Simulation summary

formula & system & theory & remark & ionization energy without geometry relaxation [eV] \\
\hline
gaseous Se(NH2)(NHtBu) & name: amido(tert-butylamido)selenium & PBE0-D3(BJ)//ωB97X-D3(BJ) & not checked against measurements & 8.32 \\